Computed values

| Formula | Functional | Result |
|---|---|---|
| Im-3m Na(110) on I4/mcm Ta5Si3(211), fit 2 | r2SCAN+rVV10 | work of separation 1.44 J/m²; shortest interfacial contact distance 2.83 Å; ΔΦ (Na relative to Ta5Si3) -1.53 eV |
| hexagonal CuScO2 (11-20)/tetragonal CuGaS2 (101) stack | r2SCAN+rVV10 | work of separation 1.21 J/m²; shortest interfacial contact distance 1.91 Å; dipole-induced potential shift at the interface -1.65 eV |